Formula	Case	Theory	Remark	Number of contacts from film Zr to electrode Ir, normalized by interface area [per nm²]	Smallest interatomic separation between film-side Zr and electrode-side Ir [Å]	Average contact length d_avg from zirconium in the film to iridium in the electrode [Å]	Number of contacts from film Zr to electrode Al, normalized by interface area [per nm²]	Smallest interatomic separation between film-side Zr and electrode-side Al [Å]	Average contact length d_avg from zirconium in the film to aluminum in the electrode [Å]
PbZr0.5Ti0.5O3(001) thin-film capacitor (polar tetragonal P4mm phase) with Ir-terminated IrAl(001) electrodes at zero bias (short circuit)	16 cation planes thick, ending in (Zr,Ti)O2 below and PbO above, ordered alloy, CsCl-type IrAl strained to fit the film, abrupt single-domain model, polarized away from the top interface, at the interface that the polarization points toward	r2SCAN+rVV10	not checked against measurements; the electrode is strained by up to 5.7%	12.6	2.75	2.76	3.1	3.35	3.35